Computed values

crystal & space group & method & result \\
\hline
Ba3Ca & Pm-3m & DFT-LDA & average volume per atom 49 A^3/atom \\
Sc2Ru4BCSi2 & Amm2 & vdW-DF3-opt2 & average volume per atom 13 A^3/atom \\
Bi$_2$SO$_6$ & #68 & rMS-RPBEl & E$_f$ -1.1 eV atom⁻¹ \\
ordered Ti$_{0.5}$Hf$_{0.5}$Ga$_3$ & #123 & hybrid DFT (HSE06) & E$_f$ -0.4 eV atom⁻¹ \\